DFT results

Sr5BiAs2 (space group Fmmm), Sb substituting for As, 1 in 8 | DFT (PBEsol) | ΔE_sub: 0.43 eV
Cr3Ta2NbC6 (space group P3m1), Cl substituting for C (site 5 of 6), 1 in 24 | DFT (PBEsol) | ΔE_sub: 1.34 eV
silver thiophosphate (space group No. 31), S-site Bi (Bi_S) (site 2 of 3), 1 of 16 replaced | MACE-MPA-0 (machine-learned potential) | ΔE_sub: 1.33 eV
MgZrRhIn (space group No. 216), Zr-site Sc (Sc_Zr), 1 of 16 replaced | DFT (PBEsol) | ΔE_sub: 0.13 eV
ScAuAl (space group No. 190), Au-site Zn (Zn_Au) (next to 6 Al and 3 Sc), 1 of 12 replaced | DFT (r2SCAN) | ΔE_sub: 1.08 eV
TaNb3Al12 (space group No. 10), Al-site Ge (Ge_Al) (site 1 of 6), 1 of 24 replaced | DFT-LDA (remark: doubtful: it includes the strain energy of another functional's geometry) | ΔE_sub: 0.52 eV
HfPtS2Se2 (space group No. 164), Se-site I (I_Se), 1 of 8 replaced | r2SCAN+rVV10 | ΔE_sub: 0.89 eV
rock-salt SnSe (space group Fm-3m), Pb substituting for Sn, 1 in 16 | TM (remark: doubtful: it includes the strain energy of another functional's geometry) | ΔE_sub: -0.14 eV
SrLaIr (space group No. 156), La-site Gd (Gd_La), 1 of 9 replaced | PET-OMat-S (machine-learned potential) | ΔE_sub: 0.25 eV
cuprous chromite (space group No. 63), Cu-site Pb (Pb_Cu), 1 of 8 replaced | DFT (r2SCAN) (remark: doubtful: it includes the strain energy of another functional's geometry) | ΔE_sub: 1.48 eV
La4Ti3O12 (space group R-3), Bi substituting for Ti (site 2 of 2), 1 in 6 | SevenNet-0 (machine-learned potential) | ΔE_sub: 7.46 eV
BaPd5 (space group No. 191), Pd-site Au (Au_Pd) (8-fold site), 1 of 30 replaced | PET-OMat-S (machine-learned potential) | ΔE_sub: -0.43 eV
YPdZnGe2 (space group No. 119), Ge-site Si (Si_Ge), 1 of 10 replaced | r2SCAN+D3(BJ) | ΔE_sub: -0.26 eV
cubic BAs, Cu substituting for B, 1 in 27 | r2SCAN+rVV10 (remark: doubtful) | ΔE_sub: 2.22 eV
Y5Ge6 (space group No. 65), Ge-site Si (Si_Ge) (9-fold site), 1 of 18 replaced | DFT (PBEsol) | ΔE_sub: 0.14 eV
Al2PAs (space group No. 146), P-site Si (Si_P) (site 1 of 2), 1 of 8 replaced | MACE-MPA-0 (machine-learned potential) | ΔE_sub: 1.50 eV
Sc2InN3 (space group No. 10), In-site Ge (Ge_In), 1 of 4 replaced | hybrid DFT (HSE06) (remark: doubtful: it includes the strain energy of another functional's geometry) | ΔE_sub: 1.39 eV
NbWV2O8 (space group No. 8), O-site Cl (Cl_O) (site 4 of 8), 1 of 24 replaced | DFT (r2SCAN) | ΔE_sub: 3.56 eV
MnAl12 (space group No. 204), Al-site In (In_Al), 1 of 24 replaced | r2SCAN+SOC | ΔE_sub: 0.72 eV
FeSi2 (space group P4/mmm), Zr substituting for Fe, 1 in 8 | DFT (r2SCAN) (remark: doubtful) | ΔE_sub: 2.70 eV
Ga8Te4Se3S (space group No. 1), Se-site Bi (Bi_Se) (site 2 of 3), 1 of 6 replaced | SevenNet-l3i5+D3(BJ) (machine-learned potential) | ΔE_sub: 1.65 eV
strontium hafnate (space group No. 63), Sr-site Er (Er_Sr) (8-fold site), 1 of 8 replaced | DFT (PBEsol) (remark: doubtful: the cell's symmetry or starting geometry may have kept it from a lower structure) | ΔE_sub: 0.60 eV
Ru6IrAg (space group No. 123), Ag-site Pt (Pt_Ag), 1 of 4 replaced | MACE-MPA-0 (machine-learned potential) | ΔE_sub: -1.99 eV
Y3PbC (space group No. 221), Pb-site Sb (Sb_Pb), 1 of 8 replaced | r2SCAN+SOC | ΔE_sub: -0.31 eV
IrNi7GeSi7 (space group Pm), Au substituting for Ni (site 7 of 7), 1 in 14 | hybrid DFT (HSE06) | ΔE_sub: 1.65 eV
SrPdZnGa (space group No. 160), Sr-site La (La_Sr), 1 of 8 replaced | DFT (r2SCAN) | ΔE_sub: -0.28 eV
Cs2PdH2 (space group No. 139), Cs-site Ba (Ba_Cs), 1 of 10 replaced | DFT (r2SCAN) | ΔE_sub: -0.35 eV
Sr2AgGa3 (space group Fmmm), Al substituting for Ga (site 1 of 2), 1 in 18 | SevenNet-l3i5 (machine-learned potential) (remark: doubtful: it relaxed to a cell whose proportions differ from the given one's by over 8%) | ΔE_sub: 0.38 eV
BaFe2B2O7 (space group No. 155), O-site N (N_O) (2-fold site), 1 of 28 replaced | r2SCAN+rVV10 (remark: not the ground state) | ΔE_sub: 4.60 eV
InRhF6 (space group R-3), Ir substituting for Rh, 1 in 4 | DFT (r2SCAN) (remark: doubtful) | ΔE_sub: 1.18 eV
germanium disulfide (space group No. 43), Ge-site vanadium (site 1 of 2), 1 of 12 replaced | DFT-LDA (remark: doubtful: it includes the strain energy of another functional's geometry) | ΔE_sub: -0.42 eV
In4S3Se2Te (space group Cm), As substituting for Se (site 1 of 2), 1 in 6 | MS1 (remark: doubtful: it includes the strain energy of another functional's geometry) | ΔE_sub: 1.74 eV